According to DFT-PBEsol, neutral antisite Fe on the Co sublattice (FeCo) in B2 CoFe (32-atom simulation cell) has a net spin moment of the cell of 71.54 μB and a largest spin moment on one atom of 2.703 μB.

At the DFT-r2SCAN level, a neutral P vacancy (VP) (next to 2 Al and 2 Ga) in AlGa₂P₃ (No. 119) (30-atom simulation cell) (remark: doubtful) shows a net spin moment of the cell of 1 μB.

According to DFT-PBE, Mg at the Na position (MgNa) (site 1 of 3) in Na₅ReO₆ (No. 12) (x_Mg = 20%) has a net spin moment of the cell of 1 μB.

At the DFT-PBE level, Si at the Al position (SiAl) in TlAlF₄ (No. 140) (sublattice concentration 1/4) (remark: doubtful) shows a net spin moment of the cell of 0.112 μB and a largest spin moment on one atom of 0.008 μB.

According to DFT (LDA), a neutral N vacancy (VN) (site 4 of 8) in ordered Sn₀.₅Ge₁.₅SiN₄ (No. 6) (28-atom simulation cell) (remark: doubtful) has a net spin moment of the cell of 0.161 μB and a largest spin moment on one atom of 0.017 μB.

At the DFT-HSE06 level, Bi substituting for Fe in a sheet of FeS (25% Bi) (remark: doubtful) shows a net spin moment of the cell of 3 μB and a largest spin moment on one atom of 3.319 μB.

At the DFT-PBEsol level, a neutral Rb vacancy in CsRb3H4 (Pm-3m) (32-atom cell) (remark: doubtful: the moment doesn't fit the electron count, so bands are partly filled on this k-mesh) shows a net spin moment of the cell of 0.707 μB and a largest spin moment on one atom of 0.027 μB.

At the DFT-PBE level, a neutral H interstitial (Hᵢ) in MgC₄H₄O₄ (No. 5) (26-atom simulation cell) shows a net spin moment of the cell of 1 μB and a largest spin moment on one atom of 0.234 μB.

At the DFT-HSE06 level, neutral antisite Ru on the Ge sublattice (RuGe) in RuGe (No. 221) (32-atom simulation cell) (remark: doubtful) shows a net spin moment of the cell of 0.247 μB and a largest spin moment on one atom of 0.071 μB.

At the DFT-PBE level, a neutral P-on-Al antisite (3-fold site) in Al2NP (P3m1) (36-atom cell) (remark: doubtful) shows a net spin moment of the cell of 0.222 μB and a largest spin moment on one atom of 0.058 μB.

According to PBE+D3, N at the O position (NO) in ZnO (sublattice concentration 1/18) has a net spin moment of the cell of 0.935 μB and a largest spin moment on one atom of 0.245 μB.

At the WC level, neutral antisite Te on the Zn sublattice (TeZn) (site 6 of 6) in ordered ZnS₀.₅Te₀.₅ (No. 156) (36-atom simulation cell) shows a net spin moment of the cell of 0.078 μB and a largest spin moment on one atom of 0.033 μB.

At the DFT (LDA) level, Pb at the Al position (PbAl) in ordered Ga₀.₅Al₀.₅B₂N₃ (No. 8) (sublattice concentration 1/6) shows a net spin moment of the cell of 1 μB and a largest spin moment on one atom of 0.409 μB.

At the DFT-HSE06 level, a neutral P vacancy (VP) (site 1 of 2) in In₃P₂As (No. 156) (24-atom simulation cell) (remark: doubtful) shows a net spin moment of the cell of 0.500 μB and a largest spin moment on one atom of 0.051 μB.

According to DFT-PBEsol, Ba at the K position (BaK) in K₂NiO₂ (No. 139) (-1% biaxial strain in the (001) plane, 1/10 doping) has a net spin moment of the cell of 9 μB and a largest spin moment on one atom of 1.141 μB.

According to DFT-PBE, Zr substituting for Sc (site 2 of 2) in Sc2GaAlO6 (R3) (1 in 8) (remark: doubtful) has a net spin moment of the cell of 0.481 μB and a largest spin moment on one atom of 0.095 μB.

At the r2SCAN+rVV10 level, a neutral Y vacancy (VY) (4-fold site) in LaY₂LuO₆ (No. 6) (30-atom simulation cell) shows a net spin moment of the cell of 3 μB and a largest spin moment on one atom of 0.565 μB.

At the DFT (LDA) level, a neutral Li interstitial (Liᵢ) in SrIn₂P₂ (No. 194) (30-atom simulation cell) (remark: doubtful) shows a net spin moment of the cell of 0.002 μB and a largest spin moment on one atom of 0.000 μB.

According to DFT-PBEsol, Bi substituting for Ge (site 5 of 5) in SiGe5N8 (Pm) (1 in 10) (remark: doubtful) has a net spin moment of the cell of 0.485 μB and a largest spin moment on one atom of 0.085 μB.

At the PBE+D3(BJ) level, a neutral Zn vacancy in ZnAl2SiO6 (P-3m1) (40-atom cell) shows a net spin moment of the cell of 1.997 μB and a largest spin moment on one atom of 0.219 μB.

At the DFT-PBE level, Zn at the Mn position (ZnMn) in γ-HMnO₂ (No. 14) (x_Zn = 12.5%) (remark: not the ground state) shows a net spin moment of the cell of 27 μB and a largest spin moment on one atom of 3.710 μB.

At the DFT-PBEsol level, a neutral In vacancy (VIn) (site 2 of 2) in bixbyite In₂O₃ (No. 206) (40-atom simulation cell) shows a net spin moment of the cell of 3 μB and a largest spin moment on one atom of 0.293 μB.

At the AM05 level, Cu at the Zn position (CuZn) (site 5 of 5) in Mg₂Zn₅O₇ (No. 160) (sublattice concentration 1/15) shows a net spin moment of the cell of 1 μB and a largest spin moment on one atom of 0.546 μB.

According to DFT-HSE06, a neutral Al interstitial in Al3AsSb2 (P-4m2) (24-atom cell) (remark: doubtful) has a net spin moment of the cell of 0.250 μB and a largest spin moment on one atom of 0.032 μB.